Calculated properties

formula, case, functional, remark, size of the quadrupole coupling C_Q of ¹⁷O (mean over the 3 sites where it's bonded to 1 In and 2 Ga) [MHz], "size of the quadrupole coupling C_Q of ¹⁷O (mean over the 4 sites where it's bonded to 1 In, 1 Ga and 1 Zn) [MHz]", "size of the quadrupole coupling C_Q of ¹⁷O (mean over the 4 sites where it's bonded to 1 In, 1 Ga and 2 Zn) [MHz]"
non-crystalline InGaZnO4 formed by cooling at 270 kelvin per picosecond, O atom (of those within 4 Å) whose 1s level changes most at interstitial H (charge -1), HSE06 on r²SCAN geometries, such values missed their lab check; a learned potential made the glass; some sites aren't minima in HSE06; some sites include a lasting rearrangement of the glass; most sites probably have a lower form, 5.58, 5.87, 2.74